Simulation summary

Compound & Space group & System & Theory & Remark & Result \\
\hline
hexafluorobutadiene adsorbed on bare α-quartz SiO2(0001), closed by siloxane bridges & - & coverage 0.70 per nm², intact & r²SCAN+rVV10 & not checked against measurements & E$_{ads}$ (negative for stable adsorption) -0.46 eV \\
TiN(100) (clean surface) & - & N atom (in C4H12NSi; bonded to 2 C and Si, and to Ti of the surface) of the adsorbed product of the step SiMe2(NMe2)2 → SiMe2(NMe2)* + NMe2*, surface coverage 0.86 nm⁻² & PBEsol ΔSCF on r²SCAN+rVV10 geometries & not checked against measurements; the product may have lower forms; the hole is probably overscreened in this small cell & N 1s core-electron binding energy shift (ΔCEBE) from N attached to 2 C and one Si in an isolated SiMe2(NMe2)2 molecule after adding the work function of the surface without adsorbate -1.39 eV \\
ZnGaInO$_4$ & P2/m, no. 10 & (V$_{\mathrm{In}}$–N$_{\mathrm{O}}$) defect complex, Ga and Zn ordered in rows, charge +4, C1 symmetry, local vibrational mode: the 3rd highest of 5, mainly a stretch of O-N & r2SCAN & its lab check passed, but had no case like this; the structure may be metastable in r2SCAN & change in harmonic vibrational frequency on ¹⁵N labelling of the ¹⁴N atom of the defect -5.7 cm⁻¹ \\
non-crystalline TiO$_2$ with 4.1 surface OH groups per square nanometer & - & reaction O-H* + Ru(EtCp)2 → O-Ru(EtCp)* + EtCpH (Ru(EtCp)2 = bis(ethylcyclopentadienyl)ruthenium) at a full inhibitor layer of bis(dimethylamino)dimethylsilane (bound by SiMe2(NMe2)2 + H* → SiC4H12N* + C2H7N; 2.0 per nm²), slab cell with a surface area of 1.46 nm² & r²SCAN+rVV10 & not checked against measurements; one patch of a glass that a learned potential made & reaction energy with the products still adsorbed, referenced to the separated reactants 0.92 eV; reaction energy from the separated reactants to the separated products 1.90 eV \\
bare ruthenium(0001) & - & reaction [C2H2N3]H* + HfCp(NMe2)3 → [C2H2N3]Hf(C5H5)(NMe2)2* + HNMe2 (HfCp(NMe2)3 = (cyclopentadienyl)tris(dimethylamido)hafnium) at a full inhibitor layer of 1,2,4-triazole (bound by triazole → C2H3N3*; 3.8 per nm²), less one molecule per cell,, slab cell with a surface area of 1.57 nm² & rev-vdW-DF2//r²SCAN+rVV10 & not checked against measurements; an unconfirmed saddle & saddle-point energy relative to the isolated reactants -0.55 eV; activation energy E$_a$ referenced to the adsorbed state 0.49 eV \\
diamond-structure Ge (Fd-3m) in which Te replaces 0.781% of the atoms (N_Te = 3.4×10²⁰ cm⁻³) & - & periodic neutral impurities, r2SCAN lattice of the undoped host, spin-orbit coupling neglected, conduction band minimum taken at the L point & r2SCAN & the same calculation in HSE06 missed its lab check; the band edge that is followed isn't the host's outermost in this method; its carriers are neither clearly free nor bound & computed dopant-induced band-gap change ΔE$_g$ between host-derived band edges -0.022 eV \\
monoclinic HfO$_2$ & - & Ru$_{\mathrm{i}}$, spin-polarized, total moment 2 μB at charge state +4 and 1 μB at charge state +3 & DD-r²SCAN & an unsure charge correction; the host also self-traps holes; such values missed their lab check & vertical emission energy for recombination of a valence band hole with the defect in charge state +3 0.44 eV; optical ionization energy (vertical) for hole detrapping from charge +4 2.38 eV \\
Si dangling bond (backed by two Si and one O) near the interface of SiO2 on Si(001) (model 3) & - & z = 0.8 Å into Si, with z = 0 at interface 2 & TASK & one site in one model; the same calculation in HSE06 failed its lab check & effective correlation energy U_eff at charge state 0 0.93 eV \\
reaction SiN(CH3)2* + H* → HN(CH3)2* + Si* on Si-terminated C49-TiSi2(021) (axes a < c < b) & - & - & rev-vdW-DF2 & the saddle is only one stage's, and another may be higher; DFT didn't follow the whole path & breaking N-Si bond distance at the TS 2.90 Å; d(N–H) at the transition state for the incipient bond 1.02 Å; abs(ν$_{imag}$) at the TS, rigid slab 105 cm⁻¹; Bader charge on the adsorbate in the transition state (net) -0.06 e; zero-point vibrational energy correction to the forward reaction barrier 0.12 eV \\
2-atom Co cluster on the Ir(111) surface & - & most stable structure located, not reacted with the substrate & r²SCAN+rVV10 & this method missed its lab check & cluster binding energy per atom vs. separated adatoms on the surface (positive = bound) 0.04 eV; ΔE for detaching one adatom to infinite separation on the surface 0.09 eV; energy released per atom on forming the adsorbed cluster from free gas-phase atoms (positive if exothermic) 4.12 eV \\
gas-phase abstraction from Si$_2$H$_6$ by atomic hydrogen to form SiH$_3$SiH$_2$ and H$_2$ & - & - & ωB97M-V//ωB97X-D3(BJ) & - & Eckart-barrier tunneling enhancement factor at the highest saddle point at 100 °C 1.7; Eckart-barrier tunneling enhancement factor at the highest saddle point at 200 °C 1.4; Eckart-barrier tunneling enhancement factor at the highest saddle point at 300 °C 1.3; Eckart-barrier tunneling enhancement factor at the highest saddle point at 400 °C 1.2 \\
a shorted capacitor of wurtzite Ga0.67Sc0.33N (0001) between N-ended TaN(111) electrodes & - & 8 cation planes thick, ordered alloy with zigzag chains of the rarer cation, rock-salt TaN strained to fit the film, abrupt single-domain model & HSE06 band edges on the r²SCAN+rVV10 line-up & this method missed its lab check; the electrode is strained by up to 6.5%; an electrode reconstructed & Schottky barrier for electrons Φ$_{Bn}$ (P away from the contact) 1.84 eV; electron SBH at the interface on the head side of the polarization vector 1.52 eV; p-type SBH (polarization away from the interface) 2.46 eV; hole barrier height for polarization directed toward the interface 2.77 eV \\